DFT results

anatase TiO2, Mg_Ti-F_O complex, charge -1, atom: Ti with 5 O at 1.83 to 2.03 Å and 1 F at 2.07 Å, 2.1 Å from the defect
functional: PBEsol ΔSCF on r²SCAN geometries
remark: such values missed their lab check, which had only other elements
core-level Ti 2p binding-energy shift (relative to the perfect crystal): -0.12 eV

a-HfO2 between two TiN(001) contacts (5.2 extra O/nm²), Ti atom (bonded to 1 O at 1.80 Å and 5 N at 2.09 to 2.24 Å; bonded to the added O; in the electrode's outer plane) at interstitial O (1.8 Å into the amorphous HfO2 from the electrode's outer plane) in a stack
functional: r²SCAN ΔSCF
remark: atoms' shifts narrowly missed their lab check; one small model of the interface; the stack has a lower, rebuilt form; includes a wider rearrangement of the stack; atoms move off their sites
core-level Ti 2p binding-energy shift (relative to the same atom without the defect): 0.00 eV